Calculated properties

Calculations on the H$_{\mathrm{i}}$-S$_{\mathrm{N}}$ complex in wurtzite GaN (P6$_3$mc) (N↑ − N↓ equivalent to 1 μB at q = +1 and 0 μB at q = 0, higher-lying local minimum at q = +1) with DD-r2SCAN (remark: one charge is never the lowest (negative U); the pair isn't bound at some charges; such values missed their lab check) yield an emission width at 0 K (electron capture at charge +1) of 0.59 eV and an emission width at 0 K (hole capture at charge 0) of 0.44 eV. Calculations on the Na$_{\mathrm{Ga}}$ defect in ZB GaAs (charge -1, spin 1/2, about C3v symmetry, nucleus: Ga with 4 As at 2.44 to 2.46 Å, 2.44 Å from the atom with the most spin, mean of 3 alike) with r2SCAN on HSE06 geometries yield a net spin on the atom (in its Voronoi cell) of -0.001 electrons. Calculations on the Ge$_{\mathrm{Y}}$-Al$_{\mathrm{Y}}$ complex in bixbyite Y$_2$O$_3$ (lowest-energy configuration for each charge state) with DFT (r2SCAN) (remark: not checked against measurements) yield a lowest principal value of the elastic dipole (positive if it expands the crystal) (charge -1, Fermi level at the valence band top) of -10.4 eV, a middle principal value of the elastic dipole (positive if it expands the crystal) (charge -1, Fermi level at the valence band top) of -6.8 eV and a highest principal value of the elastic dipole (positive if it expands the crystal) (charge -1, Fermi level at the valence band top) of -4.2 eV. Calculations on an O atom (bonded to 3 In; 3.32 Å from the defect) at an O vacancy with one H 3.1 Å away (charge -1; as H on metal; the missing O was bonded to 4 In; the metals nearest to the vacant site are In at 1.7 Å, In at 1.9 Å, In at 2.2 Å, In at 3.1 Å and In at 3.7 Å) in amorphous oxide with a metal composition of In:Ga:Zn = 10:1:1 with LAK on r2SCAN geometries (remark: such values missed their lab check; a learned potential made the glass; it may ionize in a larger cell; metals trap two of the electrons, and in HSE06 such forms are almost never as stable as charge +1) yield a quadrupole coupling C_Q of ¹⁷O of 4.56 MHz. With r2SCAN+rVV10, we obtain for a C atom (in C8H23N2Si; bonded to 2 H, N and C; C-N 1.50 Å, C-C 1.51 Å; one of 2 alike) of reacted SiH2(NEt2)2 (turned into C8H23N2Si (with H from the slab, on Ru)) on Ru(0001) with 1 ML of H in fcc sites (surface coverage 0.63 nm⁻²) (remark: other products may be lower) a bond length C-H of 1.09 Å and a height above the adsorbate-free surface's top heavy atom of 3.6 Å. Calculations on La on Ca's site next to O on F's site in CaF2 (Fm-3m) (in its lowest form at each charge) with DD-r2SCAN (remark: the supercell may bias an open shell's anisotropy; not checked against measurements) yield a lowest principal value of the elastic dipole (positive if it expands the crystal) (charge +1, Fermi level at the valence band top) of 4.8 eV, a middle principal value of the elastic dipole (positive if it expands the crystal) (charge +1, Fermi level at the valence band top) of 8.9 eV and a highest principal value of the elastic dipole (positive if it expands the crystal) (charge +1, Fermi level at the valence band top) of 8.9 eV. With PBE0-D3(BJ) on r2SCAN+rVV10 geometries, we obtain for the reaction Ga-O + NH3 → Ga-NH2 + H-O of one molecule with one Ga-O bond in amorphous Ga2O3 (at one 2.01 Å bond picked as typical, with the attacked Ga bonded to 6 O, and the leaving O to 3 Ga at angles of 112° and 136° to the bond) (remark: barely checked against measurements; a learned potential made the glass; other bonds change too; probably about 0.2 eV too low, to judge by coupled cluster on molecules; the search is unsure in glasses with a metal; includes a lasting rearrangement of the glass; a higher saddle may lie on the way) a transition-state energy (relative to the free gas and the empty glass) of 2.06 eV. With harmonic transition-state theory on rev-vdW-DF2, we obtain for the formation of Al(CH$_3$)$_2$* and Cl* from Al(CH$_3$)$_2$Cl* on the Al/Ni-terminated NiAl(110) slab with CH$_3$ preadsorbed at a surface density of 7.5 nm⁻² (cell cross-section 0.94 nm^2) (remark: this method missed its lab check on clean surfaces' barriers; the layer has a lower arrangement that the search missed; the barrier may be far too high, as the path may not begin at the reactant's lowest pose; the layer rearranges into a higher form than its reference, and a lower one may exist; any barrier to entering the layer is left out) a log10 of the reaction probability per collision from the gas (300 °C, if the layer doesn't block it) of -9.5. Calculations on the V$_{\mathrm{In}}$-Al$_{\mathrm{Zn}}$ complex in InGaZnO$_4$ (P2/m) (ordered cation arrangement, at the In site with 6 O nearest neighbours, mean distance 2.19 Å, net magnetization 1 μB in charge state +1 and 2 μB in charge state 0, metastable structure in charge state +1) with hybrid DFT (HSE06) (remark: the same atoms are lower as another defect; may be a broken-symmetry spin state; one charge is never the lowest (negative U); the spin is unsure; such values missed their lab check) yield an effective phonon energy (charge +1, along the +1/0 configuration coordinate) of 26 meV, a relaxation energy (charge 0, from the geometry of charge +1) of 1.21 eV, a Huang Rhys factor (charge 0, from the geometry of charge +1) of 34 and an effective phonon energy (charge 0, along the +1/0 configuration coordinate) of 31 meV. With DFT (r2SCAN), we obtain for near-interfacial V_O in an amorphous SiO$_2$/InGaZnO$_4$ bilayer, both layers amorphous (0.8 Å into the amorphous InGaZnO4 from interface 1, total charge +2, reaction: among the atoms of H in the O vacancy + H on a nearby anion, a step that breaks Zn-O, Zn-O, O-H and Si-H and forms Ga-O, Zn-O, Zn-O, O-H and Si-H) (remark: one path at one site in one model; an end point may not be fully relaxed; only one step of a longer route, starting from an intermediate; the reactants have a lower arrangement; not checked against measurements) a reaction energy (final less initial state) of 0.06 eV. Calculations on a Zn atom (bonded to 3 O and 1 H; to 4 O without the defect; 1.99 Å from the defect) at an O vacancy holding two H (charge +2; as one H on metal and a hydroxyl; the missing O was bonded to 1 In, 2 Ga and 1 Zn; nearest metals Ga at 1.7 Å, Zn at 2.0 Å, In at 2.2 Å, Ga at 2.9 Å and In at 3.8 Å) in amorphous In-Ga-Zn oxide (In:Ga:Zn = 2:1:1) with HSE06 on r2SCAN geometries (remark: such values missed their lab check; a learned potential made the glass) yield a quadrupole coupling C_Q of ⁶⁷Zn of 37.9 MHz. With HISS, we obtain for the F_O defect in a-In-Ga-Zn-O with a cation ratio of In:Ga:Zn = 5:1:6 (O site, original bond lengths Zn–O 2.02 Å, In–O 2.14 Å, Zn–O 2.24 Å, In–O 2.36 Å) (remark: a learned potential made the glass; not checked against measurements; one site in one model) a Fermi level, counted upwards from the conduction band minimum, at which the ion takes two electrons and parts into a neutral O vacancy and a distant ion (charge +1) of 0.40 eV. With LAK with a full core hole on r2SCAN geometries, we obtain for an O atom (neighbours Zn at 1.89 Å (which has 3 O), Zn at 1.91 Å (3 O), Zn at 1.95 Å (4 O), Zn at 2.13 Å (4 O); 2.73 Å from the defect) at an O vacancy (charge +2; the missing O was bonded to 1 Ga and 2 Zn; nearest metals Ga at 2.3 Å, Zn at 2.4 Å, Zn at 2.9 Å, Ga at 2.9 Å and Ga at 3.1 Å) in amorphous Ga-Zn-O with Ga:Zn = 1:1 (broadening of 1 eV, energy axis shifted so the ZnO peak matches experiment) (remark: such values missed their lab check; a learned potential made the glass) an onset of the O K-edge absorption (where the cross-section reaches 0.25 Mb) of 531.77 eV, a centroid of the O K-edge absorption (over 528 to 548 eV) of 538.54 eV, a peak energy of the O K-edge absorption (1st of 2 peaks) of 533.0 eV and a peak energy of the O K-edge absorption (2nd of 2 peaks) of 536.6 eV. Calculations on the homogeneous gas-phase protolytic reaction between Ga(C$_2$H$_5$)(OH)$_2$ and H$_2$O producing Ga(OH)$_3$ and C$_2$H$_6$ with PBE0-D3(BJ)//ωB97X-D3(BJ) yield a reaction enthalpy at 298 K of -57.8 kJ/mol. With DFT (LDA), we obtain for ferroelectric orthorhombic (Pca2_1) ZrO$_2$ with 3.12% uncompensated oxygen vacancies (per O site) (clamping: polar-phase (001) plane at +2% biaxial strain, orientation: lowest in energy for this phase, cell: Zr$_{32}$O$_{62}$) (remark: not checked against measurements) a shortest edge of the pseudocubic cell of 4.938 Å, a middle edge of the pseudocubic cell of 5.118 Å and a longest edge of the pseudocubic cell of 5.316 Å. Calculations on an O atom (bonded to 3 In and 1 Zn; 3.63 Å from the defect) at interstitial H (charge +1; as a hydroxyl; nearest metals Zn at 2.5 Å, In at 2.7 Å, Zn at 2.7 Å, In at 2.8 Å and In at 3.5 Å) in amorphous oxide with a metal composition of In:Ga:Zn = 2:1:2 with DFT (r2SCAN) (remark: not checked against measurements; a learned potential made the glass; includes a lasting rearrangement of the glass; without the cell's charged background, about 0.2 eV higher per unit of positive charge; with the core hole its sign may differ) yield an initial-state O 1s binding-energy shift (relative to its element's mean in the defect-free film) of 0.64 eV and an initial-state O 1s binding-energy shift (relative to the same atom without the defect) of 0.12 eV. Calculations on N_O near the a-HfO$_2$/a-In$_3$GaZn$_2$O$_8$ interface (6.4 Å deep in the a-In$_3$GaZn$_2$O$_8$ layer measured from interface 1, bonded to 1 Ga, 2 In and 1 Zn) with hybrid DFT (HSE06) (remark: one site in one model; one charge is only metastable; the glass itself may hold the carrier; includes a wider rearrangement of the stack; this method missed its lab check; includes rebonding) yield a vertical level above valence band of amorphous In3GaZn2O8 (charge +1 to +2) of 0.49 eV, a relaxation energy after the vertical transition (charge +1 to +2) of 1.93 eV and a mass-weighted displacement ΔQ between the charge states (+2/+1) of 8.7 amu^½ Å. Calculations on thermal ALD of CoSi$_2$ on Si-terminated CoSi$_2$(111) using Co(Me-amd)2 followed by SiCl$_4$ and then H$_2$ (doses: 10 Pa for 2 s then 100 Pa for 10 s then 100 Pa for 10 s, with 5 s purges, Me-amd: N,N'-dimethylacetamidinate) with a mean-field microkinetic model on r2SCAN+rVV10//rev-vdW-DF2 (worse than guessing on published processes) (remark: this model missed its lab check; growth from the precursor alone may be false; the precursor already loosens a ligand as it lands; the model has no sink for the precursor's carbon, so any that stays limits growth; the precursor may be bound too weakly, as this method favours another spin; unlimited, CVD-like growth from an endless supply of gas, off the film's composition, with solid C favoured) yield a net Si growth per cycle (300 °C) of 0.0069 atoms/nm². Calculations on the etch step *RhBr2 + *Br → RhBr3(g) (the Rh is an adatom, and takes Br from the terrace) on Rh(111) with 4.0×10¹⁴ Br/cm² on its terrace (0.99 nm^2 surface supercell) with RPBE//r2SCAN+rVV10 (remark: not checked against measurements; its electronic state is in doubt; r2SCAN+rVV10's magnetism here may be an artefact; the open-shell product is less sure) yield a desorption energy of the gaseous product of 2.73 eV. With DFT (r2SCAN), we obtain for Ni migration by the interstitial mechanism in RhSi (Pnma) (axes b < a < c) (remark: not checked against measurements) a migration barrier (along [010]) of 1.67 eV, a migration barrier (in all three dimensions) of 2.48 eV and a solution energy at the highest saddle (against bulk Ni) of 2.98 eV. Calculations on the reaction IrF* → Ir* + F* on Si-terminated IrSi(011) (axes b < a < c) precovered with 5.1 F per nm² (cell cross-section 1.57 nm^2) with rev-vdW-DF2 (remark: the surface itself rearranges) yield a Ir-F distance in the transition state (breaking bond) of 2.04 Å, a magnitude of the transition state's imaginary frequency (rigid slab) of 98 cm-1, a net Bader charge on the adsorbate in the transition state of -1.06 e and a zero-point correction to the forward barrier of -0.01 eV. Calculations on an unsupported (101) nanosheet comprising 6 cationic layers of t-Hf$_{0.5}$Zr$_{0.5}$O$_2$ (P42/nmc) (orientation referred to a 3.6 × 3.6 × 5.2 Å cell, alternate Hf and Zr planes, clean slab, 1 Ca replacing Hf and 1 O vacancy per 45 Å² lateral cell, dopants at the surface cation layer) with PBEsol on r2SCAN+rVV10 geometries (remark: the same calculation in r2SCAN+rVV10 missed its lab check; the doped film is only metastable; the doped film is only metastable with the dopants in the middle; includes a rearrangement of a face with the dopants in the middle) yield a segregation energy from the film's middle (negative if favorable) of -1.347 eV per Ca. With r2SCAN+rVV10//rev-vdW-DF2, we obtain for the sublimation Mg2(NiPr2)2(tBu)2(s) → Mg2(NiPr2)2(tBu)2(g) (molecular crystal, space group P21/c, Z = 4 in the primitive cell) (remark: the same calculation in rev-vdW-DF2 missed its lab check on differences between like compounds) a static sublimation energy (no vibrations) of 140.3 kJ/mol and a sublimation enthalpy at 298 K (estimated as the static energy minus 2RT) of 135.3 kJ/mol. With DFT (LDA), we obtain for polar orthorhombic (Pca21) HfO2 with Lu on 6.25% of the cation sites and compensating vacancies on 1.56% of the O sites ((111) film at 0% biaxial strain, one quasi-random Hf30Lu2O63 cell, uniform polarization reversal with the polar and spacer layers swapping roles) (remark: the same calculation in r2SCAN+rVV10 missed its lab check; real films switch at far lower fields) an intrinsic coercive field from the path's steepest slope (forward) of 14.3 MV/cm and an intrinsic coercive field from the path's steepest slope (backward) of 12.6 MV/cm. Calculations on a C atom (bonded to 2 H, O and C; one of 3 alike) of intact adsorbed (3-aminopropyl)triethoxysilane on amorphous SiO$_2$ bearing 4.1 fluorine atoms per square nanometer (surface coverage 0.69 nm⁻²) with r2SCAN+rVV10 (remark: one small patch, and a learned potential made the glass; the surface is metastable, as it has a lower form) yield a shortest bond length C-H of 1.09 Å, a longest bond length C-H of 1.10 Å, a bond length C-O of 1.44 Å, a bond length C-C of 1.51 Å and a height above the adsorbate-free surface's top heavy atom of 2.3 Å. With ωB97M(2) with measured sublimation enthalpies, we obtain for the reaction Cu(hfac)2(g) + SiH(CH3)3(g) → Cu(s) + Si(CH3)3(OC(CF3)(CHC(CF3)(O)))(g) + Hhfac(g) (Hhfac: hexafluoroacetylacetone (enol), hfac: hexafluoroacetylacetonate) (remark: the same calculation in ωB97M-V missed its lab check) a reaction enthalpy at 298 K of -1.46 eV. With hybrid DFT (HSE06), we obtain for a Si vacancy near the interface of SiO2 on relaxed Si0.5Ge0.5(001) (8.9 Å into the Si0.5Ge0.5 from interface 2, at a site bonded to 2 Ge + 2 Si) (remark: one site in one model) a net spin moment (charge state -4) of 0.00 μB and a shortest distance across the vacancy, Si-Ge (charge state -4) of 2.86 Å. Calculations on F(ads) on the Mo (111) facet (fluorine overlayer of 9.7 atoms/nm² (5 per cell), most loosely bound atom at its most stable binding site, others left adsorbed) with rev-vdW-DF2 yield a largest displacement of a host atom (in the cell, from all its F atoms together) of 0.15 Å and a strain energy of the host lattice (in the cell, from all its F atoms together) of 0.50 eV. Calculations on the H$_{\mathrm{i}}$-V$_{\mathrm{Ge}}$ complex in hexagonal GeO$_2$ (charge -1, C1 symmetry, local vibrational mode: the 2nd highest of 5, a bend or wag of H across its bond to O) with DFT (r2SCAN) yield an isotope shift of the harmonic wavenumber (¹⁸O in place of ¹⁶O at an O 1.02 Å from the defect's H) of -4.7 cm-1. With hybrid DFT (HSE06), we obtain for In on Zr's site in monoclinic ZrO2 (P21/c) (with the pure elements as reservoirs) (remark: a hybrid suits this metal reservoir poorly; not checked against measurements) a formation energy with Fermi level at valence band top (charge +1) of 7.36 eV. Calculations on the gas-phase ligand exchange GeH4 + TiCl4 → GeH3Cl + TiHCl3 with CCSD(T)//ωB97X-D3(BJ) (remark: not checked against measurements; its basis overbinds saddles with such heavy atoms, so the barrier is probably too low) yield an activation enthalpy at 298 K (from separated reactants, singlet path) of 146.7 kJ/mol. With G0W0@ωB97X-D3(BJ)//ωB97X-D3(BJ), we obtain for gaseous AlH(iBu) (name: hydrido(isobutyl)aluminium) (remark: not checked against measurements) a binding energy of occupied level 13 (counted from the highest, with levels of like energy grouped) of 21.7 eV, a binding energy of occupied level 14 (counted from the highest, with levels of like energy grouped) of 22.4 eV and a binding energy of occupied level 15 (counted from the highest, with levels of like energy grouped) of 25.3 eV.